DFT (r2SCAN) gives TlPaO3 [Pm-3m, No. 221] a theoretical density of 9.57 g/cm^3 and a cohesive energy (E_coh) of 6.34 eV per atom. r²SCAN+rVV10 gives 2H-LiNbSe2 [P63/mmc] a theoretical density of 5.95 g/cm^3, an E_compound − E_competing phases of -33 meV/atom and a cohesive energy (E_coh) of 4.70 eV per atom. r²SCAN+rVV10 gives In2Se3 [Cc] a theoretical density of 5.32 g/cm^3, an E_compound − E_competing phases of 9 meV/atom and a cohesive energy (E_coh) of 3.34 eV per atom. When In2Se3 (phase not stated) is measured, the density is 5.7 g/cm³ and the cohesive energy is 3.05 eV per atom (heats of formation). DFT (PBE) predicts that Be4IBrF6 [Cm, No. 8] has a theoretical density of 2.64 g/cm^3, an E_compound − E_competing phases of 29 meV/atom and a cohesive energy (E_coh) of 4.66 eV per atom. DFT (PBEsol) predicts that ScHfRhPt [F-43m, No. 216] has a theoretical density of 12.66 g/cm^3 and a density of states at the Fermi level of 0.70 per eV per atom. r²SCAN+D4 gives LiTiN3 [R-3m] a theoretical density of 3.35 g/cm^3. optB86b-vdW gives Li2MgBiH [Immm, No. 71] a theoretical density of 4.71 g/cm^3, an E_compound − E_competing phases of 138 meV/atom and a density of states at the Fermi level of 0.20 per eV per atom. DFT (r2SCAN) predicts that V6RhGa [Pm-3, No. 200] has a theoretical density of 7.43 g/cm^3, a cohesive energy (E_coh) of 4.84 eV per atom and a density of states at the Fermi level of 0.99 per eV per atom.